First-principles data

Formula & Space group & Method & Effective mass of electrons [m_e] \\
\hline
KMgCuS$_{2}$ & P2/c & DFT (PBEsol) & 0.72 \\
CsHgInCl6 & P312 & DFT (PBEsol) & 0.64 \\